Calculated properties

An O atom (neighbours Ga at 1.80 Å (which has 4 O), Ga at 1.85 Å (4 O), Zn at 2.00 Å (4 O); 3.36 Å from the defect) at an O vacancy (charge +2; the missing O was bonded to 2 Ga and 1 Zn; nearest metals Zn at 2.6 Å, Ga at 2.9 Å, Ga at 3.0 Å, Ga at 3.1 Å and Ga at 3.2 Å) in amorphous Ga-Zn-O with Ga:Zn = 2:1 (1 eV broadening, energy scale calibrated to ZnO's measured peak) was studied in LAK with a full core hole on r2SCAN geometries (remark: not checked against measurements; a learned potential made the glass), where its O K-edge absorption cross section at the 1st of 2 peaks equals 1.07 Mb and its O K-edge absorption cross section at the 2nd of 2 peaks equals 0.71 Mb. the gas-phase oxidative addition Ni(PF3)3 + CH4 → NiH(CH3)(PF3)3 was studied in PW6B95-D3(BJ) on a saddle from the learned potential OrbMol-v2 (remark: not checked against measurements; DFT didn't confirm this saddle), where its electronic energy of the singlet transition state relative to the separated reactants equals 128.5 kJ mol⁻¹. adsorbed Ni(CH₂CHCH₂)₂ + adsorbed H → adsorbed Ni(CH₂CHCH₂) + adsorbed CH₃CHCH₂ on Al-terminated Ni₂Al₃(101̄1) was studied in harmonic transition-state theory on optB88-vdW//rev-vdW-DF2 (remark: the same calculation in rev-vdW-DF2 missed its lab check on barriers; a lower path, on which other bonds change too, may exist; an earlier saddle may be higher), where its log10(kf/s⁻¹) at 200 °C, per site at unit coverages equals -2.1, its log10(kf/s⁻¹) at 300 °C, per site at unit coverages equals 0.5, its log10(kf/s⁻¹) at 400 °C, per site at unit coverages equals 2.4 and its log10 of the reverse reaction rate per site in s⁻¹ at unit coverages and 300 °C equals -4.7. The reaction Si-O + H2S → Si-SH + H-O of one molecule with one Si-O bond in Si₂N₂O in the amorphous state (at one 1.61 Å bond picked as typical, with the attacked Si bonded to 1 O and 3 N, and the leaving O to 2 Si at an angle of 163° to the bond) was studied in transition-state theory on r2SCAN+rVV10 (remark: not checked against measurements; a learned potential made the glass; other bonds change too; the highest of 2 saddles; a higher saddle may lie on the way; no tunnelling or back reaction), where its base-10 logarithm of the per-bond reaction rate in s⁻¹ under equilibrium with the gas phase (p = 1 bar, T = 400 °C) equals -23.1 and its base-10 logarithm of the per-bond reaction rate in s⁻¹ under equilibrium with the gas phase (p = 1 bar, T = 900 °C) equals -11.5. The reaction Si-CH3 + HBr → Si-Br + CH4 of one molecule with one Si-CH3 bond in hydrogenated a-SiC containing 42 atom % H (Si₄₀C₄₄H₆₀ supercell) (at one 1.89 Å bond picked as typical, with the attacked Si bonded to 4 C, and the leaving C to 3 H and 1 Si at angles of 111°, 111° and 112° to the bond, at the transition state) was studied in r2SCAN+rVV10 (remark: the glass is a bond-switching model), where its net Bader charge of the silicon atom under attack equals 2.68 e, its Bader charge of the leaving carbon equals -0.68 e, its atoms-in-molecules (AIM) net charge of the molecule's bromine equals -0.59 e and its transferred-H Bader charge equals 0.26 e. the aqueous oxidation of the Si-H bond of Si-H at a corner of a ten-atom cage cut from silicon and capped with H, as on a (111) face (a cluster model of silicon) by H2O2 with NH3 (3 further explicit waters, etchant at 1 mol/L, its parts already together, multistep oxidation) was studied in ωB97M-V/C-PCM//B3LYP-D4 (remark: this method missed its lab check; the change with temperature is unreliable; probably too high, as this functional overestimates saddles with a long O-O bond), where its per-bond log10 TST rate (rate in s⁻¹) for 1 M preassociated etchant at T = 80 °C equals -7.1. the reaction Al(C2H5)(EtCp)* → Al(C2H5)* + (EtCp)* on Al/Ru-terminated RuAl(110) was studied in RPBE//rev-vdW-DF2 (remark: an adsorbate's ring lies on the surface, and has nearly left its metal), where its reaction barrier measured from the adsorbed reactant equals 0.20 eV. Within r2SCAN on HSE06 geometries, a complex of O-site C and Al-site Ca in α-Al₂O₃ (charge 0, spin 1/2, about C1 symmetry, nucleus: C with 1 O at 1.51 Å, 3 Al at 1.91 to 2.14 Å and 1 Ca at 2.31 Å, part of the defect and with the most spin) (remark: this charge is never the stable one; in a test radical the isotropic part was over 25% off the all-electron value) is found to have a ¹³C Fermi contact term a of 114 MHz and a b(¹³C) (where A∥ = a + 2b) of 70.0 MHz. Within HSE06, Ti_ad on free-standing 1L 2H-WS₂ at ε_biax = −2% (remark: the same atoms are lower as another defect; not checked against measurements) is found to have a formation energy in the 0 charge state from hcp Ti of 2.90 eV. N-vacancy-assisted migration of N-site Ge in TiTaN₂ in I4₁/amd (an ordered alloy) was studied in optB86b-vdW on r2SCAN geometries (remark: the same calculation in r2SCAN missed its lab check), where its activation energy for diffusion with a frozen-in vacancy concentration equals 2.19 eV. the reaction AlI* → Al* + I* on Al-terminated Al3Ta(110) precovered with 17.2 Al per nm² (1.4 nm² cell) was studied in RPBE//rev-vdW-DF2 (remark: this method puts whole depositions too far uphill), where its reaction energy with each species adsorbed separately equals 0.30 eV. the surface reaction Ir(CH₂CHCH₂)(CO)₃(ads) + O(ads) → Ir(CH₂CHCH₂)(CO)₂(ads) + CO₂(ads) on Ir(211) was studied in RPBE//rev-vdW-DF2, where its activation energy Ea (reference: reactants adsorbed separately) equals 1.18 eV. gaseous TeH(NiPr2) (name: (diisopropylamido)hydridotellurium) was studied in CCSD(T)//ωB97X-D3(BJ) (remark: not checked against measurements), where its vertical ionisation energy (VIE) equals 8.11 eV, its adiabatic EA (anion relaxes to weakly associated fragments) equals 0.78 eV and its anion vertical detachment energy (anion consists of loosely bound fragments) equals 2.32 eV. Within r²SCAN, S migration by the interstitial mechanism in Ru2Al3 in I4/mmm (at the highest saddle for diffusion within the (001) plane, S next to 3 Al and 2 Ru, host Al displaced off the lattice sites) (remark: rough, from a coarse k-mesh) is found to have a relaxation volume of 22.4 Å^3. Within r2SCAN-D4//ωB97X-D3(BJ), the gas-phase dissociative ionization e⁻ + Pt(MeCp)HMe2 → Pt(MeCp)Me2 + H⁺ + 2 e⁻ (remark: not checked against measurements) is found to have a thermodynamic threshold energy at 0 K of 16.43 eV. Within r²SCAN, a free-standing 0.42 nm diameter [10-10] nanowire of Ti in P6₃/mmc (4 atoms per repeat) (remark: magnetic here, unlike the bulk, perhaps spuriously; a lower magnetic state may have been missed) is found to have a maximum magnetic moment per atomic site of 1.30 μB and a net magnetic moment per 4-atom cell (sum of atomic moments) of 5.20 μB. V_O with added S near the a-Al₂O₃/a-InGa₃Zn₂O₈ interface (0.3 Å into the amorphous InGa3Zn2O8 from interface 1) was studied in HSE06 (remark: one site in one model; shallow levels aren't counted; the passivant doesn't stay bonded at the defect; includes a wider rearrangement of the stack; a more oxidized form may be more stable; a charge that is stable in HSE06 wasn't tried in r2SCAN; its depth differs with its charge), where its stable charge state at the a-InGa₃Zn₂O₈ VBM equals 6 e. Within PBEsol on r2SCAN geometries, vacancy-assisted Bi migration in TiSi₂ in Cmcm (on Si's site, paired with a vacancy of Si, axes a < c < b, rich limits set by the pure elements or spontaneous vacancies, ignoring other compounds) (remark: the same calculation in r2SCAN missed its lab check; diffusion in real samples may be far faster) is found to have a diffusion activation energy at the equilibrium vacancy concentration under Ti-rich conditions of 0.31 eV and a diffusion activation energy at the equilibrium vacancy concentration under Si-rich conditions of 1.32 eV. An O atom (bonded to 1 Ga and 2 Zn; 3.57 Å from the defect) at an O vacancy (charge +2; the missing O was bonded to 3 Ga; nearest metals Ga at 1.8 Å, Ga at 1.8 Å, Ga at 2.3 Å, Zn at 3.3 Å and Zn at 3.4 Å) in amorphous Ga-Zn-O with Ga:Zn = 1:1 was studied in LAK on r2SCAN geometries (remark: such values missed their lab check; a learned potential made the glass; includes a lasting rearrangement of the glass), where its ¹⁷O quadrupolar coupling constant C_Q equals 3.98 MHz. Within r2SCAN+rVV10, a gain peak (mostly the O-H stretch of weakly hydrogen-bonded OH bonded to Si) in the infrared difference spectrum (after less before, reacting groups only, field normal to the surface, 20 cm-1 line width) of the step O-SiMe3* + AlMe3 → O-AlMe2* + SiMe4 (earlier: SiMe3(NMe2) binds at O-H and loses NMe2 as HNMe2) on hydroxylated (101) face of α-cristobalite SiO₂ with 4.9 OH nm⁻² present as single silanols (1.6 nm² cell) (remark: not checked against measurements; the product may have lower forms) is found to have a height-matched single-line IR intensity gained per simulation cell of 96 km/mol. an O vacancy with added H near the interface of SiO2 on relaxed Si0.5Ge0.5(001) (0.0 Å into the amorphous SiO2 from interface 1) was studied in HSE06 (remark: one site in one model; shallow levels aren't counted), where its stable charge state q at EF = EV (Si₀.₅Ge₀.₅) equals 1 e and its stable charge q at the Si₀.₅Ge₀.₅ conduction-band edge Fermi level position equals -1 e. Within optB86b-vdW, a vertically stacked bilayer of SnSSe over HfSe₂ (SnSSe ordered S-Sn-Se from below) at the midway point between AbC AcB and AbC BaC stacking (sites lettered from the bottom, anions in capitals, strained to a common lattice) (remark: not checked against measurements; rough, as the gap is nearly or fully closed; sensitive to the choice of valence shells) is found to have a stacking energy with respect to AbC AcB of 19.61 meV per unit cell and a distance from the top atomic plane of the lower layer to the bottom atomic plane of the upper layer of 3.120 Å. gaseous InH2Br (name: bromodihydridoindium) was studied in G0W0@ωB97X-D3(BJ)//ωB97X-D3(BJ) (remark: not checked against measurements), where its binding energy of occupied level 8, counted from the highest, with levels of like energy grouped equals 25.4 eV. A complex of Mg-site B and O-site N in MgO (charge +1, spin 1/2, about Cs symmetry, nucleus: O with 6 Mg at 2.08 to 2.18 Å, 2.93 Å from the atom with the most spin, mean of 2 alike) was studied in PBEsol on HSE06 geometries (remark: this charge is never the stable one), where its isotropic hyperfine parameter a for ¹⁷O equals -4.27 MHz, its A_dip(¹⁷O) (A∥ = A_iso + 2A_dip) equals -9.56 MHz, its eQV_zz/h at the ¹⁷O nucleus equals -0.97 MHz and its Voronoi spin population of the atom equals 0.059 electrons. the aqueous cleavage of the Si-Ge bond of SiH2-Ge on an edge of a ten-atom cage cut from silicon and capped with H, as on a (100) face, with Si elsewhere (a cluster model of SiGe) by water (3 further explicit waters, in pure water, direct path with no adduct) was studied in LC-ωPBE-D3(BJ)/SMD//B3LYP-D4 (remark: this method missed its lab check; ωB97M-V's barriers for Ge and SiGe are far above those from measured etch rates), where its free energy of activation ΔG_act (25 °C, max. rise from reactants or any prior minimum) equals 111.5 kJ mol⁻¹ and its log10 of the Eyring rate constant per bond (s⁻¹) in pure water at 25 °C equals -6.7. Interstitial O at the threading mixed (a+c) dislocation in GaN in P6₃mc (Burgers vector 1/3⟨11-23⟩, line along [0001], glide plane (1-100), lowest core structure found, one defect per 10.4 Å of line) was studied in r²SCAN, where its shortest bond length of O at the dislocation core in the +1 charge state equals 1.87 Å, its Loewdin partial charge of the oxygen atom at the dislocation core, for overall defect charge +1 equals -0.70 e, its lowest-energy site to core center distance (q = +1) equals 0.9 Å and its excess Voronoi volume, in the undecorated dislocation core, of the lowest-energy site for defect charge +1 equals 2.8 %. Within ωB97M-V//r2SCAN+rVV10, Cl₂ on the unpassivated (111) face of bixbyite-phase In₂O₃ (coverage 0.56 per nm², intact) (remark: not checked against measurements; at best metastable, as a reacted form is lower in r2SCAN+rVV10) is found to have a binding energy to the surface (negative if bound) of -0.47 eV. Mg-site Sr in ordered Mg₀.₂₅Zn₀.₇₅Se in P4̄3m (an ordered alloy) was studied in r2SCAN with HSE06 band edges + a polaron self-interaction correction (remark: may be too deep; a charge may not be stable; the host's gap may be too narrow), where its (+/0) charge transition level above the VBM equals 0.06 eV and its (+/0) charge transition level below the CBM equals 2.58 eV. A surface Ge atom (bonded to 3 Si, and to Ga of the adsorbate; 0.3 Å below the adsorbate-free surface's top heavy atom) beside reacted GaMe3 (split into C2H6Ga (on Ge) and CH3 (on Si)) on clean p(2×2)-reconstructed Si₀.₅Ge₀.₅(100) surface with asymmetric dimers (coverage 0.82 per nm²) was studied in r2SCAN+rVV10 (remark: one random arrangement of the alloy; other products may be lower), where its minimum Ge–Si bond length equals 2.41 Å, its d_max(Ge–Si) equals 2.46 Å and its length of the Ge-Ga bond to the adsorbed species equals 2.41 Å. Within LDA on PBEsol geometries, randomly placed Zn atoms on Al sites in CuAl2 in I4/mcm (11.9 per 100 lattice sites, or 18% of the Al sites) is found to have a g(EF), electronic density of states per atom at the Fermi level of 0.37 states/(eV atom). The recoil ejection of Ti from the surface of initially bare TiN(100), then modified (N replaced by O: 5.6 per nm²) (kick along the outward normal to the Ti atom, which has 3 Ti-N and 2 Ti-O bonds to the surface and lies 0.27 Å below the highest atom, 0.71 nm² cell at 0 K, one trajectory after a recoil of 7.839 eV) was studied in r2SCAN molecular dynamics, where its ΔE_pot at 109.36 fs equals 6.53 eV, its ΔE_pot at 137.43 fs equals 6.73 eV and its ΔE_pot at 171.11 fs equals 6.72 eV. Within HSE06, diffusion of interstitial K in ZrSiO₄ in I4₁/amd (path: the lowest for long-range travel along one line, charge +1) (remark: not checked against measurements) is found to have a lowest principal component of the activation elastic dipole tensor, transition state minus the orientation average of the ground state (positive if the crystal expands) of -2.1 eV, an intermediate principal component of the activation elastic dipole, saddle point minus orientation-averaged ground state (positive if it expands the crystal) of 1.2 eV and a highest principal value of the activation elastic dipole tensor (saddle point minus orientation-averaged ground state, positive for expansion) of 3.6 eV.